## RbMo3Se3(0001) surface in P6_3/m, film 8.9 angstroms in thickness
HLE16 results
remark: doubtful: the gap is so narrow that the bands may be crossed or inverted
calculated smallest direct gap: 0.102 eV

## SrAuP(001) surface in P2_13, film 6.5 angstroms in thickness
DFT (PBEsol) results
remark: doubtful: the gap is so narrow that the bands may be crossed or inverted
calculated smallest direct gap: 0.454 eV